Computed values

Crystal	Space group	Method	Result
C10H18CuN4O14P4	P-1	r²SCAN+rVV10	net spin moment 0.02 μ_B/atom
Al2BiInSe6	C2/c	hybrid DFT (HSE06)	computed band gap Eg 1.65 eV
Ag3Ba2Sn6	P-62m	DFT (r2SCAN)	5p-projected electron count per Sn site in the occupied bands 2.9; barycentre of the filled part of the Sn 5p band referenced to the Fermi energy -2.78 eV
Ba2PPd8	Amm2	DFT (r2SCAN)	interband part of Im ε(ω) at a photon energy of 0.5 eV 42; interband part of Im ε(ω) at a photon energy of 0.75 eV 34; interband part of Im ε(ω) at a photon energy of 1 eV 30; interband part of Im ε(ω) at a photon energy of 1.25 eV 28; interband part of Im ε(ω) at a photon energy of 1.5 eV 22; interband part of Im ε(ω) at a photon energy of 2 eV 19
C10H18Cl4N4O2W	C2/c	r²SCAN+rVV10	E_f -0.31 eV atom⁻¹
FHSr	Pnma	r²SCAN + spin-orbit coupling	r2SCAN-calculated gap including spin-orbit effects 4.08 eV
MgPaRb2Se4	P2/m	r²SCAN+rVV10	DOS-weighted average of E − E_VBM over occupied Se 4p states -2.95 eV
Al2Br8GaIn	P-3m1	r²SCAN+rVV10	abs(CQ) for Ga 3.39 MHz; highest-frequency Ga NQR line 1.70 MHz; principal EFG component Vzz at the Al site -1.08 ×10²¹ V/m²; Al-site field-gradient asymmetry parameter 0.00; abs(CQ) for Al 3.84 MHz; highest-frequency Al NQR line 1.15 MHz
C2H10N12O	P-1	r²SCAN+rVV10	computed minimum direct band gap 3.94 eV
B6Bi3O14	P1	DFT (r2SCAN)	hole effective mass at 4° from the a* axis 1.3 m_e; hole mass 15° off the (010) normal 3.2 m_e; hole effective mass at 16° from the c axis 9.6 m_e
Al2InN3	Cc	DFT (r2SCAN)	mean atomic volume 11.9 Å^3/atom
B7Fe3IO13	F-43c	r²SCAN+U shifted to the HSE06 gap	photon energy at which the direct absorption coefficient reaches 10 μm⁻¹ 4.99 eV; α at 589 nm (direct transitions only) 0.00 per μm; ideal solar cell efficiency η (thickness L = 0.5 μm, direct absorption) 0.0 %